We ran GFN1-xTB (tight binding) on W2MoS5Se (Cm) and found that its mh* (harmonic average over directions) is 1.072 mₑ.
When rhombohedral PbCdSSe (R3m, no. 160) (at 4 GPa) is calculated with r²SCAN+D3(BJ), the mh* (harmonic average over directions) is 0.423 mₑ.
We ran AM05 on rhombohedral BiAlO₃ (R3m, no. 160) (+0.75% uniaxial strain along [11-20]) and found that its mh* (harmonic average over directions) is 1.367 mₑ.
When tetragonal NaAlTe₂ (I4/mcm, no. 140) (-0.5% biaxial strain in the (001) plane) is calculated with GLLB-SC (remark: doubtful), the mh* (harmonic average over directions) is 0.512 mₑ.
We ran r2SCAN on trigonal lanthanum scandate (LaScO₃) (P3m1, no. 156) and found that its mh* (harmonic average over directions) is 2.024 mₑ.
When thortveitite-type indium germanate (C2/m, no. 12) (at 6 GPa) is calculated with revPBE (remark: doubtful), the mh* (harmonic average over directions) is 1.301 mₑ.
We ran PBEsol on Pb2AlBiO6 (Fm-3m) (at 12 GPa) and found that its mh* (harmonic average over directions) is 0.531 mₑ.
When monoclinic ZrSi₃O₈ (C2, no. 5) is calculated with PBEsol (remark: doubtful), the mh* (harmonic average over directions) is 3.704 mₑ.
We ran PBE+D3(BJ) on tetragonal PbAs₂Nb₂O₉ (I4/mmm, no. 139) and found that its mh* (harmonic average over directions) is 1.998 mₑ.
When tetragonal ordered Cd₀.₈Zn₀.₂Se (I-4m2, no. 119) is calculated with PBEsol, the mh* (harmonic average over directions) is 0.148 mₑ.
We ran LDA on trigonal Cs₂CuScCl₆ (P-3m1, no. 164) (remark: doubtful) and found that its mh* (harmonic average over directions) is 5.715 mₑ.
When In4GaP5 (Cm) is calculated with LDA, the mh* (harmonic average over directions) is 0.136 mₑ.
When AlB4N5 (Fmm2) is calculated with LDA (remark: doubtful), the mh* (harmonic average over directions) is 2.692 mₑ.
When zinc-blende aluminium phosphide (F-43m, no. 216) (+2.25% shear strain between [110] and [001]) is calculated with r2SCAN, the mh* (harmonic average over directions) is 0.384 mₑ, the strain-induced change in total energy is 2.189 meV/atom and the shearing stress is 1.522 GPa.
We ran LDA on 8H-zinc sulphide (P6₃mc, no. 186) (-1% biaxial strain in the (0001) plane) and found that its mh* (harmonic average over directions) is 0.423 mₑ, its strain-induced change in total energy is 1.981 meV/atom and its half-trace of the in-plane stress tensor (compression negative) is -1.713 GPa. In experiments on unstrained ZnS (phase not stated), the hole mass is 0.58 m_e (300 K, zincblende and wurtzite not distinguished).
When AlNbO4 (I-4m2) is calculated with PBEsol, the mh* (harmonic average over directions) is 2.560 mₑ, the shear modulus (VRH average) is 67.16 GPa, the VRH-averaged elastic modulus E is 179.7 GPa, the elastic stiffness coefficient c11 is 363.8 GPa and the elastic stiffness coefficient c12 is 119.8 GPa.
When monoclinic ordered PbS₀.₂₅Se₀.₅Te₀.₂₅ (Pm, no. 6) is calculated with optB88-vdW, the mh* (harmonic average over directions) is 0.247 mₑ.
We ran PBEsol on LiAgTa2O6 (R32) (+1.5% biaxial strain in the (0001) plane) (remark: doubtful) and found that its mh* (harmonic average over directions) is 1.972 mₑ.
We ran GFN1-xTB (tight binding) on a 2D sheet of molybdenum diselenide (MoSe₂) (+2.25% biaxial strain in its plane) and found that its mh* (harmonic average over directions) is 1.637 mₑ, its strain-induced change in total energy is 9.446 meV/atom and its average in-plane stress (tensile positive) is 1.981 N/m.
When calcite-type aluminum orthoborate (R-3c, no. 167) is calculated with PBE, the mh* (harmonic average over directions) is 1.293 mₑ.
When monoclinic La₄Y₂O₉ (C2/m, no. 12) (-2.25% biaxial strain in the (001) plane) is calculated with r2SCAN, the mh* (harmonic average over directions) is 1.610 mₑ, the strain-induced change in total energy is 13.04 meV/atom and the half-trace of the in-plane stress tensor (compression negative) is -5.960 GPa.
When rhombohedral CdInAlO₄ (R3m, no. 160) (+1.5% biaxial strain in the (0001) plane) is calculated with PBEsol (remark: doubtful), the mh* (harmonic average over directions) is 2.993 mₑ.
When tetragonal CdAlGaTe₄ (I-4, no. 82) is calculated with LDA, the mh* (harmonic average over directions) is 0.284 mₑ.
We ran r²SCAN+rVV10 on monoclinic H₄MnO₂Br₂ (C2/m, no. 12) (+1% uniaxial strain along [010]) (remark: not the ground state; doubtful) and found that its mh* (harmonic average over directions) is 1.584 mₑ.